First-principles data

Task: estimate the BLYP result for the CaLaSi2 (001) surface (Cmcm, No. 63) (film 16.4 angstroms in thickness).
Answer: N(E) within ~0.2 eV of EF 0.542 states/eV per atom

Q: What does BEEF-vdW give for the TaMo6 (10-11) surface (R-3m, No. 166) (film 7.6 angstroms in thickness)?
A: The N(E) within ~0.2 eV of EF is 0.948 states/eV per atom.

Task: estimate the MS-PBEl result for the La4CSe3 (110) surface (P2/c, No. 13) (film 10.7 angstroms in thickness).
Answer: N(E) within ~0.2 eV of EF 0.381 states/eV per atom

Q: What does MVS give for a (101) film of WGe2 (about 12 Å thick)?
A: The N(E) within ~0.2 eV of EF is 0.354 states/eV per atom.

Q: What does vdW-DF2 give for the ordered Ta0.5Nb0.5Co (010) surface (P2_1/m, No. 11) (film 3.9 angstroms in thickness)?
A: The N(E) within ~0.2 eV of EF is 1.102 states/eV per atom.

Q: What does PBEsol give for the Pt5Ag (010) surface (Cmmm, No. 65) (film 11.8 angstroms in thickness)?
A: The N(E) within ~0.2 eV of EF is 1.223 states/eV per atom.

Q: What does r2SCAN give for the ScZrIn (10-10) surface (P6_3/mmc, No. 194) (film 13.0 angstroms in thickness) (remark: doubtful: the cells may differ in a second way, such as a distortion that only some of them made, so their differences needn't come from the stated change)?
A: The N(E) within ~0.2 eV of EF is 1.300 states/eV per atom.

Task: estimate the PBEsol result for the Ti2Ni3 (001) surface (Cmcm, No. 63) (film 4.3 angstroms in thickness).
Answer: N(E) within ~0.2 eV of EF 0.960 states/eV per atom

Q: What does PBEsol give for the Pd5Ge (110) surface (C2/m, No. 12) (film 4.4 angstroms in thickness)?
A: The N(E) within ~0.2 eV of EF is 0.923 states/eV per atom.

Task: estimate the r2SCAN+D3(BJ)+SOC result for the Ti3Bi (100) surface (I4/mcm, No. 140) (film 10.7 angstroms in thickness).
Answer: N(E) within ~0.2 eV of EF 1.244 states/eV per atom

Q: What does HSE06 give for the (111) surface of L12 ZrAl3 (Pm-3m) (7.1 Å film)?
A: The N(E) within ~0.2 eV of EF is 0.354 states/eV per atom.

Task: estimate the r2SCAN result for the ordered TiIn0.8Al0.2 (101) surface (P4/mmm, No. 123) (film 8.7 angstroms in thickness).
Answer: N(E) within ~0.2 eV of EF 0.854 states/eV per atom

Q: What does WC give for MgPdAu6 (Fmmm)?
A: The N(E) within ~0.2 eV of EF is 0.316 states/eV per atom.

Task: estimate the LDA result for a two-dimensional crystal of UNI (P4/nmm, No. 129) (1 monolayer) (remark: doubtful).
Answer: N(E) within ~0.2 eV of EF 1.903 states/eV per atom and spin polarization P close to the Fermi level 99.88 %

Task: estimate the PBEsol result for Be2Hf (P6/mmm, No. 191).
Answer: N(E) within ~0.2 eV of EF 0.539 states/eV per atom and mean magnitude of the group velocity on the Fermi surface 4.895 10⁵ m/s

Task: estimate the HSE06 result for a (110) film of Ti3W2Zn (about 9 Å thick, with Hf for the outermost Ti).
Answer: N(E) within ~0.2 eV of EF 0.723 states/eV per atom

Task: estimate the HSE06 result for a (100)-oriented film of CoSn2 (around 13 angstroms thick, outermost tin swapped out for scandium).
Answer: N(E) within ~0.2 eV of EF 0.446 states/eV per atom

Task: estimate the rVV10 result for a sheet of NiSe (R-3m) (2 layers).
Answer: N(E) within ~0.2 eV of EF 0.871 states/eV per atom

Task: estimate the optB86b-vdW result for Mg3IrAu2 (P4/mmm).
Answer: N(E) within ~0.2 eV of EF 0.280 states/eV per atom

Task: estimate the PBEsol result for the InGeTe3 (100) surface (P2_1/m, No. 11) (film 11.1 angstroms in thickness).
Answer: N(E) within ~0.2 eV of EF 0.403 states/eV per atom

Task: estimate the LDA result for the Nb2MoGe6 (001) surface (C222, No. 21) (film 13.4 angstroms in thickness).
Answer: N(E) within ~0.2 eV of EF 0.593 states/eV per atom

Q: What does r2SCAN give for a (110)-oriented film of Fe2CuAl3 (around 8 angstroms thick, outermost copper swapped out for gold)?
A: The N(E) within ~0.2 eV of EF is 0.424 states/eV per atom, the spin polarization P close to the Fermi level is -1.55 % and the largest atomic spin magnetic moment is 2.609 μB.

Task: estimate the MS1 result for ordered Ba0.5Sr0.5Al (Cmcm, No. 63).
Answer: N(E) within ~0.2 eV of EF 0.468 states/eV per atom

Task: estimate the r2SCAN result for the V3Ru2Fe2 (0001) surface (R-3m, No. 166) (film 17.7 angstroms in thickness) (remark: doubtful).
Answer: N(E) within ~0.2 eV of EF 0.692 states/eV per atom, spin polarization P close to the Fermi level -3.94 % and largest atomic spin magnetic moment 2.880 μB

Q: What does HLE17 give for V2Rh3 (Immm, No. 71)?
A: The N(E) within ~0.2 eV of EF is 1.188 states/eV per atom.

Task: estimate the r2SCAN+SOC result for the ScIrAl2 (001) surface (Cmcm, No. 63) (film 14.0 angstroms in thickness).
Answer: N(E) within ~0.2 eV of EF 0.508 states/eV per atom

Q: What does SCAN+rVV10 give for the (11-20) surface of Ge2Si7C (R3m) (7.5 Å film)?
A: The N(E) within ~0.2 eV of EF is 0.286 states/eV per atom.

Q: What does optB88-vdW give for the Ru2Al3 (110) surface (I4/mmm, No. 139) (film 6.5 angstroms in thickness)?
A: The N(E) within ~0.2 eV of EF is 0.550 states/eV per atom.

Task: estimate the LDA result for the Sr2Ti2Bi2OF2 (100) surface (I4/mmm, No. 139) (film 8.1 angstroms in thickness).
Answer: N(E) within ~0.2 eV of EF 0.408 states/eV per atom

Q: What does PBEsol give for the CaAg2GeSi (100) surface (I4mm, No. 107) (film 8.5 angstroms in thickness) (remark: doubtful)?
A: The N(E) within ~0.2 eV of EF is 0.400 states/eV per atom.

Q: What does r2SCAN give for the Co2PtNi3 (0001) surface (R-3m, No. 166) (film 18.5 angstroms in thickness)?
A: The N(E) within ~0.2 eV of EF is 0.937 states/eV per atom, the spin polarization P close to the Fermi level is -75.37 % and the largest atomic spin magnetic moment is 2.060 μB.

Task: estimate the MS1 result for the CaLa5Au6 (100) surface (Immm, No. 71) (film 7.9 angstroms in thickness).
Answer: N(E) within ~0.2 eV of EF 0.748 states/eV per atom